[r2SCAN] zirconium(III) nitride (ZrN) [#225], relaxed [111] tensile loading at a fixed hydrostatic pressure of −2 GPa, stress and strain measured from equilibrium at that pressure (remark: past the first instability in r2SCAN): transverse strain ε⊥ orthogonal to [11̄0] and the load under an applied tensile strain of 50% = -4.5 %
[r²SCAN+rVV10] Si₂₈B₆P₄O₇₅ glass (a borophosphosilicate with Si, B and P in the atomic proportions 14:3:2), reaction B-O + CH3OH → B-OCH3 + H-O of one molecule with one B-O bond, single B–O bond (1.38 Å) selected for a low-lying transition state, with the B under attack coordinated by 3 O and the leaving O coordinated by 1 B + 1 Si, angle to the bond 127°, reactant complex (molecule adjacent, unreacted) (remark: the glass is a bond-switching model): Bader charge on the attacked B atom = 2.42 e, Bader charge on the leaving O atom = -1.64 e, partial charge (Bader) on the molecule's O = -1.19 e, net atomic charge of the transferred H from Bader analysis = 0.63 e
[DD-PBE0 on HSE06 geometries] hafnium zirconate (HfZrO₄) [#7], Al_Zr-Ti_Hf complex, polar orthorhombic phase, Hf and Zr in alternate (001) planes, charge 0, spin 1/2, about C1 symmetry, nucleus: Al with 6 O at 1.92 to 1.98 Å, part of the defect, 1.97 Å from the atom with the most spin (remark: a lower, rearranged state exists; the isotropic part lacks core polarization): isotropic ²⁷Al HFCC = -22.9 MHz, axial part b of the aluminum-27 hyperfine interaction (A∥ = A_iso + 2b) = 0.94 MHz
[ωB97M-V//ωB97X-D3(BJ)] reactant adduct in the vapor-phase ligand-exchange step Ti(CH₃)Cl₃ + AlH(CH₃)₂ → TiH(CH₃)Cl₂ + Al(CH₃)₂Cl, spin multiplicity 1 (remark: not checked against measurements): H(298 K) − ΣH(free reactants, 298 K) = -41.9 kJ mol⁻¹
[PBEsol ΔSCF on r²SCAN+rVV10 geometries] clean (001)-oriented monoclinic HfO₂ surface, surface O atom (bonded to 2 Hf, and to Si of the adsorbate; 0.1 Å above the adsorbate-free surface's top heavy atom) beside reacted SiHMe3 (split into C3H9Si (on Hf and O) and H (on Hf)), areal coverage of 0.95 per square nanometer (remark: its lab check passed, but had no case like this; the surface is metastable, as it has a lower form; other products may be lower): O 1s BE (vs. E_vac of the adsorbate-free surface, one-point calibration to experiment) = 537.02 eV, XPS chemical shift of O 1s from the substrate component = 0.84 eV
[HSE06 on r²SCAN geometries] glassy In₂O₃, O atom (bonded to 4 In; 3.44 Å from the defect) at an O vacancy holding two H (charge +2; as one H on metal and a hydroxyl; the missing O was bonded to 4 In; nearest metals In at 2.1 Å, In at 2.1 Å, In at 2.4 Å, In at 2.6 Å and In at 3.5 Å) (remark: such values missed their lab check; a learned potential made the glass): C_Q(¹⁷O) = 1.31 MHz
[rev-vdW-DF2] Mo(NH2)(PF3)4 adsorbed on Mo/N-terminated β-Mo2N(001) (remark: this method missed its lab check; some starts fell apart, so it may be short-lived): formation energy with Mo(s), HF(g), PH₃(g), NH₃(g) and H₂(g) as reference species = -10.95 eV
[RPBE//rev-vdW-DF2] CH₃CH₂I* → CH₂CH₂I* + H* on ethylbenzene-precovered Mo(110) (1.7 molecules/nm²), 1.75 nm² cell, PhEt: ethylbenzene (remark: the layer rearranges into a higher form than its reference, and a lower one may exist; the search may have missed a lower arrangement of the layer; the saddle is mainly another motion than the bond's breaking; a reactant or product has no intact minimum; further bonds break past the saddle): forward activation barrier from the adsorbed reactant = 0.63 eV